cubic antiperovskite Ca$_3$PN(100) on a tetragonal TeO$_2$(101) substrate
functional: r²SCAN+rVV10
work per unit area to separate the interface into two free surfaces: 1.97 J/m²
shortest interatomic distance across the interface: 1.89 Å
interface dipole potential: -0.95 eV

ZrBi/GaN(0001) interface
functional: r²SCAN with HSE06 band edges
remark: this method failed its lab check
Schottky barrier to the conduction band: 0.54 eV
Schottky barrier to the valence band: 2.61 eV

1L-ZrNCl/1L-GeSe
functional: r²SCAN+rVV10 with HSE06 band edges
remark: unreliable, as it has next to no gap; this method failed a lab check: barrier for holes
valence band offset of GeSe with respect to ZrNCl: 2.421 eV

TiN(001)/In$_{0.5}$Ga$_{0.5}$As(001) heterojunction with Se replacing As at the interface, areal density 1.44 × 10¹⁴ cm⁻²
functional: r²SCAN
remark: an idealized interface; this method failed its lab check on Si and Ge
energy for As-site substitution in the In$_{0.5}$Ga$_{0.5}$As interior with respect to the main interfacial site: 1.16 eV
energy for As-site substitution in the seventh In$_{0.5}$Ga$_{0.5}$As atomic plane with respect to the main interfacial site: 1.05 eV
energy of the impurity replacing As in the third atomic layer of In$_{0.5}$Ga$_{0.5}$As with respect to the main interface site: 0.73 eV
E(As site, 1st atomic layer of In$_{0.5}$Ga$_{0.5}$As) − E(main interface site): 0.00 eV

a-SiO$_2$/largely crystalline HfO$_2$ with a mixed SmO_x–TeO_x layer (50% Sm, 50% Te)
functional: r²SCAN with HSE06's opening
remark: a learned potential made the glass; 4f levels left out
calculated slab bandgap: 4.318 eV

C54-TiSi$_2$(010) contact on Si(001) with Ni_Ti at the interface, areal density 1.35 × 10¹⁴ cm⁻²
functional: HSE
remark: another sort of site lies lower; an idealized interface; the same calculation in r2SCAN failed its lab check
dopant-induced shift of the electron Schottky barrier: 0.13 eV

hexagonal Hf$_5$Ge$_3$(10$\bar{1}$1) on an α-BaCu$_2$S$_2$(001) substrate
functional: r²SCAN+rVV10
remark: this method failed a lab check: work of separation
work per unit area to separate the interface into two free surfaces: 3.27 J/m²

O as an interstitial at the interface of Si0.5Ge0.5 on Si(110), 1.19×10¹⁴ per cm²
functional: HSE
remark: the alloy is an ordered stand-in
E(interstitial in Si interior) − E(main interface site): 0.20 eV
energy change on moving from the main interface site to an interstitial site in the interface: 0.00 eV
ΔE (main interface site → interstitial site in bulk Si$_{0.5}$Ge$_{0.5}$): -0.02 eV

Ti$_5$Si$_3$/Si(001) interface, with Au segregated at the interface
functional: r²SCAN
interface energy E$_{int}$: 0.84 J/m²

IrGe/β-Ga$_2$O$_3$(100) interface
functional: r²SCAN with HSE06 band edges
remark: this method failed its lab check
Schottky barrier to the conduction band: 0.40 eV
Schottky barrier to the valence band: 3.78 eV

largely disordered AlNi on amorphous ZrO2 with 4.5 O/nm² between them
functional: r²SCAN
remark: a learned potential made the glass; this method failed its lab check
effective gate work function φ$_m$,eff: 3.886 eV

P-4m2 Ga2AsP(100) [zincblende (110)] on Fd-3m Si(110)
functional: r²SCAN+rVV10 with HSE06 band edges
remark: not checked against measurements
valence band offset of Ga$_2$AsP with respect to Si: -0.03 eV
conduction band offset of Ga$_2$AsP with respect to Si: 0.62 eV

tetragonal Y$_2$BiO$_2$(101) on a cubic FeCo(110) substrate
functional: r²SCAN+rVV10
work per unit area to separate the interface into two free surfaces: 1.98 J/m²
shortest interatomic distance across the interface: 2.01 Å
contact potential difference V$_{CPD}$: -1.13 eV

Fm-3m LaTe(100) on R-3 MgPSe3(0001)
functional: r²SCAN+rVV10
remark: this method failed a lab check: work of separation
work per unit area to separate the interface into two free surfaces: 1.15 J/m²

amorphous Ho$_{0.7}$Hf$_{0.3}$O$_{1.65}$ deposited on 4H-SiC
functional: dielectric-dependent PBE0
remark: a learned potential made the glass; 4f levels left out
calculated insulator band gap: 5.807 eV

P63/mmc Ta2AlC(0001) on I4mm BaSrTi2O6(100) [perovskite (110)]
functional: r²SCAN+rVV10
shortest interatomic distance across the interface: 2.13 Å
interface dipole potential: 1.35 eV